GeSbS₃ in R-3 by rVV10 -> hole mass (harmonic mean over directions) 0.400 m_e
ZrRhAl₂ in Cmcm by AM05 -> volume 16.6 Å³/atom
Au₅SiSb in P4/mmm by PBEsol (remark: without LO-TO splitting) -> highest zone-center phonon 251 cm-1
Sn₃SeS₅ in R3, -0.75% uniaxial strain along [11-20] by r2SCAN+D3(BJ) -> energy relative to the unstrained cell 0.497 meV/atom, uniaxial stress, positive in tension -0.903 GPa
Cs₃RbAu₂P₂ in Pm by HSE06 -> computed smallest direct gap 1.391 eV
K2Li4BiAs in Pmm2 by Hartree-Fock -> volume 28.6 Å³/atom
LaAuS2 in C2/m by r2SCAN -> computed smallest direct gap 1.915 eV
CsLi₂VO₄ in I-42m by r2SCAN -> electron effective mass 2.95 m_e
CaPb₂SnTe₄ in P2/m by r2SCAN -> formation energy -0.79 eV/atom
CaMg2Cu3 in P4/mmm by r2SCAN+SOC -> computed band gap 0.00 eV
Cu₂GaAlO₂Se₂ in C2 by HSE06 (remark: doubtful) -> computed smallest direct gap 1.384 eV
Sc₆Sn₂SiTe₃ in C2/m, at 1.5 GPa by r2SCAN -> lowest optical phonon at the zone centre (negative if imaginary) 75.67 cm⁻¹
TiZrCN in R3m by OFR2 -> density of states within about 0.2 eV of the Fermi level 0.303 states/eV per atom, mean Fermi velocity 6.594 10⁵ m/s
AgIn₂PSe₂ in I-4m2, +1% biaxial strain in the (001) plane by PBEsol -> energy relative to the unstrained cell 0.922 meV/atom, mean in-plane stress, positive in tension 0.550 GPa
NaLaHfO₄ in P4/nmm by r2SCAN (remark: without LO-TO splitting) -> highest zone-center phonon 784 cm-1
tricopper silicide (Cu₃Si) in P6₃/mmc by r2SCAN -> density of states within about 0.2 eV of the Fermi level 0.250 states/eV per atom, energy relative to the I4/mmm structure -11.66 meV/atom
PbGeSi4 in P3m1 by r2SCAN -> formation energy 0.22 eV/atom
TiRh₂Al in P4/mmm by LDA -> volume 13.6 Å³/atom
MgMoSe₄ in C2/c, +3% biaxial strain in the (010) plane by r2SCAN+rVV10 -> lowest optical phonon at the zone centre (negative if imaginary) -39.15 cm⁻¹
Sc2PtGa3 in P3m1 by PET-MAD-S 1.6 (machine-learned potential) -> shear modulus (Hill average) 45.62 GPa, Young's modulus (Hill average) 117.5 GPa, elastic constant C11 169.6 GPa, elastic constant C12 97.76 GPa, elastic constant C13 52.54 GPa, elastic constant C33 118.4 GPa
AlBNP in Pmc2₁, +1.5% biaxial strain in the (100) plane by r2SCAN -> lattice constant a 3.200 Å, lattice constant b 5.799 Å, lattice constant c 5.095 Å, density 2.907 g/cm³, mean distance to the nearest neighbour 1.789 Å, shortest distance from Al to its first shell of neighbours 1.915 Å
Zr₂SiSb₃ in P-4m2 by HISS+SOC -> density of states within about 0.2 eV of the Fermi level 0.211 states/eV per atom
Li2GeSeTe in P21/m by SCAN+rVV10 (remark: doubtful: it includes the strain energy of another functional's geometry) -> formation energy -0.78 eV/atom
monoclinic yttrium oxide in C2/m by HSE06 -> lowest optical phonon at the zone centre (negative if imaginary) 92.15 cm⁻¹